Ru(NH3)4(HSO3)2 (space group P21/c); r²SCAN+rVV10 shifted to the HSE06 gap; direct optical absorption onset E_onset at 1 μm⁻¹: 5.55 eV; calculated absorption threshold measured from the band-gap energy: 1.05 eV; direct optical absorption onset E_onset at 10 μm⁻¹: 6.13 eV; direct contribution to the absorption coefficient at 589 nm: 0.00 per μm; maximum theoretical PV efficiency for a 0.5-micrometer-thick absorber (direct absorption only): 0.0 %
Fe2O(SO4)2·7H2O (space group P-1); r²SCAN+U+rVV10 shifted to the HSE06 gap; direct optical absorption onset E_onset at 1 μm⁻¹: 3.99 eV; calculated absorption threshold measured from the band-gap energy: 0.10 eV; direct optical absorption onset E_onset at 10 μm⁻¹: 4.22 eV; direct contribution to the absorption coefficient at 589 nm: 0.00 per μm; maximum theoretical PV efficiency for a 0.5-micrometer-thick absorber (direct absorption only): 0.0 %
iron(III) tantalate (space group Cmmm, No. 65); r²SCAN+U shifted to the HSE06 gap; direct optical absorption onset E_onset at 1 μm⁻¹: 3.39 eV; calculated absorption threshold measured from the band-gap energy: 0.09 eV; direct optical absorption onset E_onset at 10 μm⁻¹: 4.08 eV; direct contribution to the absorption coefficient at 589 nm: 0.00 per μm; maximum theoretical PV efficiency for a 0.5-micrometer-thick absorber (direct absorption only): 0.9 %
F5N2Nb (space group Imm2, No. 44); r²SCAN+rVV10 shifted to the HSE06 gap; direct optical absorption onset E_onset at 1 μm⁻¹: 7.53 eV; calculated absorption threshold measured from the band-gap energy: 0.30 eV; direct optical absorption onset E_onset at 10 μm⁻¹: 7.72 eV; direct contribution to the absorption coefficient at 589 nm: 0.00 per μm; maximum theoretical PV efficiency for a 0.5-micrometer-thick absorber (direct absorption only): 0.0 %